- amorphous In-Ga oxide (In:Ga = 3:1), In atom (bonded to 6 O; 3.60 Å from the defect) at an O vacancy (charge +2; the missing O was bonded to 2 In and 2 Ga; nearest metals Ga at 2.2 Å, Ga at 2.3 Å, In at 2.3 Å, In at 2.4 Å and Ga at 3.6 Å): DFT (r2SCAN) (remark: not checked against measurements; a learned potential made the glass; without the cell's charged background, about 0.2 eV higher per unit of positive charge; with the core hole its sign may differ) initial-state In 1s binding-energy shift (relative to its element's mean in the defect-free film) 0.44 eV, initial-state In 1s binding-energy shift (relative to the same atom without the defect) 0.27 eV
- amorphous In-Zn mixed oxide with a molar In-to-Zn ratio of 5:1, In atom (neighbours O at 2.05, 2.08, 2.15, 2.43 and 2.45 Å; H at 1.90 Å; nearest metal In at 3.13 Å; 1.9 Å from the defect) at an O vacancy holding one H (charge +1; as H on metal; the missing O was bonded to 4 In; nearest metals In at 2.0 Å, In at 2.3 Å, In at 2.5 Å, In at 2.9 Å and Zn at 3.4 Å): DFT (r2SCAN) (remark: not checked against measurements; a learned potential made the glass; without the cell's charged background, about 0.2 eV higher per unit of positive charge; with the core hole its sign may differ) initial-state In 1s binding-energy shift (relative to its element's mean in the defect-free film) 0.09 eV, initial-state In 1s binding-energy shift (relative to the same atom without the defect) 0.25 eV
- amorphous In-Zn mixed oxide with a molar In-to-Zn ratio of 2:1, In atom (bonded to 6 O; 3.84 Å from the defect) at an O vacancy holding two H (charge 0; as two H on metals; the missing O was bonded to 3 In and 1 Zn; nearest metals In at 2.0 Å, In at 2.1 Å, In at 2.4 Å, Zn at 2.7 Å and In at 3.3 Å): DFT (r2SCAN) (remark: not checked against measurements; a learned potential made the glass; with the core hole its sign may differ) initial-state In 1s binding-energy shift (relative to its element's mean in the defect-free film) 0.45 eV, initial-state In 1s binding-energy shift (relative to the same atom without the defect) 0.22 eV
- amorphous In-Ga mixed oxide with a molar In-to-Ga ratio of 2:1, In atom (bonded to 6 O; 2.50 Å from the defect) at an O vacancy holding two H (charge +2; as one H on metal and a hydroxyl; the missing O was bonded to 4 In; nearest metals In at 2.1 Å, In at 2.2 Å, In at 2.5 Å, In at 2.6 Å and Ga at 3.6 Å): DFT (r2SCAN) (remark: not checked against measurements; a learned potential made the glass; without the cell's charged background, about 0.2 eV higher per unit of positive charge; with the core hole its sign may differ) initial-state In 1s binding-energy shift (relative to its element's mean in the defect-free film) 0.34 eV, initial-state In 1s binding-energy shift (relative to the same atom without the defect) 0.37 eV